Simulation summary

Crystal, Space group, System, Method, Remark, Result
BeAg2SnS4, I-42m, -, PBEsol, doubtful: the gap is so narrow that the bands may be inverted, orientationally averaged effective hole mass (harmonic average) 0.186 m0
Ga4SeS3, C2/m, "sheet, 2 layers", rVV10, -, orientationally averaged effective hole mass (harmonic average) 2.622 m0
CdHgZn2Se4, Pm, -, PBEsol, doubtful: the gap is so narrow that the bands may be inverted, orientationally averaged effective hole mass (harmonic average) 0.090 m0
AlGaS3, Cc, -, vdW-DF2, -, orientationally averaged effective hole mass (harmonic average) 0.805 m0; mixing energy relative to Ga2S3 and Al2S3 in the I41md structure 2.331 meV per atom
YBiSb4O8BrCl, I4mm, -, HSE06, -, orientationally averaged effective hole mass (harmonic average) 0.727 m0
BeZnGe2As4, C2, -, r2SCAN, -, orientationally averaged effective hole mass (harmonic average) 0.158 m0
CaZnAsCl, R-3m, -, r2SCAN+D3(BJ), -, orientationally averaged effective hole mass (harmonic average) 0.335 m0
NaZnAsO4, I-4, -, mBEEF, doubtful, orientationally averaged effective hole mass (harmonic average) 3.156 m0
HHgOF, Pmn21, -, PBEsol, doubtful: the gap is so narrow that the bands may be inverted, orientationally averaged effective hole mass (harmonic average) 1.308 m0
U2S3OCl4, R3m, -, MGGAC, -, orientationally averaged effective hole mass (harmonic average) 4.705 m0
Cs3GaF6, R-3, -, LDA, doubtful, orientationally averaged effective hole mass (harmonic average) 6.479 m0
SiC, R3m, "two-dimensional (2D) nanosheet, 2L", LDA, -, orientationally averaged effective hole mass (harmonic average) 1.679 m0
ZrHf2Se6, P-31m, -, r2SCAN+D3(BJ), -, orientationally averaged effective hole mass (harmonic average) 0.547 m0; Hill-averaged shear modulus GH 24.63 GPa; isotropic Young's modulus in the Voigt–Reuss–Hill (VRH) scheme 59.88 GPa; c11 124.3 GPa; c12 24.91 GPa; c13 8.56 GPa
GaVO4, Cmcm, -, PBEsol, -, orientationally averaged effective hole mass (harmonic average) 1.757 m0; Hill-averaged shear modulus GH 58.70 GPa; isotropic Young's modulus in the Voigt–Reuss–Hill (VRH) scheme 148.1 GPa; ν (Hill average) 0.262; isotropic aggregate VP 6.396 km s⁻¹
La3AuS6, P-1, -, PBEsol+D3, doubtful, orientationally averaged effective hole mass (harmonic average) 0.867 m0
InSiS3, C2/m, "two-dimensional (2D) nanosheet, layer number N = 1", rev-vdW-DF2, doubtful, orientationally averaged effective hole mass (harmonic average) 0.822 m0
Rb2SnBr2Cl4, I4/mmm, -, HISS, doubtful, orientationally averaged effective hole mass (harmonic average) 1.364 m0
KAg2PSe4, I-42m, -, PBEsol, doubtful: the gap is so narrow that the bands may be inverted, orientationally averaged effective hole mass (harmonic average) 0.455 m0
Ba2In2O5, C2/m, -, r2SCAN, doubtful, orientationally averaged effective hole mass (harmonic average) 1.501 m0
BaCuBSe3, C2/m, -, PBEsol, doubtful, orientationally averaged effective hole mass (harmonic average) 0.490 m0
CuBiSF2, Cmcm, -, PBEsol, -, orientationally averaged effective hole mass (harmonic average) 0.696 m0; Hill-averaged shear modulus GH 14.72 GPa; isotropic Young's modulus in the Voigt–Reuss–Hill (VRH) scheme 40.11 GPa; ν (Hill average) 0.362; isotropic aggregate VP 3.221 km s⁻¹; shear sound speed (polycrystalline) 1.496 km s⁻¹
MgV2O6, C2/m, -, r2SCAN, -, orientationally averaged effective hole mass (harmonic average) 3.711 m0; ν (Hill average) 0.246; isotropic aggregate VP 5.014 km s⁻¹; shear sound speed (polycrystalline) 2.909 km s⁻¹; Debye temperature from elastic constants 409.4 K
Ca3Y3As2PS3, Cm, -, r2SCAN+rVV10, -, orientationally averaged effective hole mass (harmonic average) 0.422 m0; mixing energy relative to CaYAsS and CaYPS in the R3m structure 1.003 meV per atom
Li2AgAsSeS3, Cm, -, HSE06, -, orientationally averaged effective hole mass (harmonic average) 1.276 m0; mixing energy relative to Li2AgAsS4 and Li2AgAsSe4 in the I-42m structure 2.164 meV per atom
Sr2Zr3O8, C2/m, -, r2SCAN, -, orientationally averaged effective hole mass (harmonic average) 2.255 m0
Na4SiCN4, C2/m, -, AM05, doubtful, orientationally averaged effective hole mass (harmonic average) 2.303 m0
Ga2Se3, C2/m, "sheet, 2 layers", LDA, -, orientationally averaged effective hole mass (harmonic average) 0.353 m0
InSb3S6, Cmc21, -, TASK, -, orientationally averaged effective hole mass (harmonic average) 1.269 m0
TiS3, Cmcm, "two-dimensional (2D) nanosheet, 3L", r2SCAN+D3(BJ), -, orientationally averaged effective hole mass (harmonic average) 0.498 m0
Ga2TeS, P63mc, -, SCAN+rVV10, -, orientationally averaged effective hole mass (harmonic average) 0.284 m0
ScInN2, Pmma, -, SCAN+rVV10, doubtful, orientationally averaged effective hole mass (harmonic average) 0.530 m0
MgSn3O4, C2/m, "sheet, 2 layers", r2SCAN+D3(BJ), -, orientationally averaged effective hole mass (harmonic average) 1.020 m0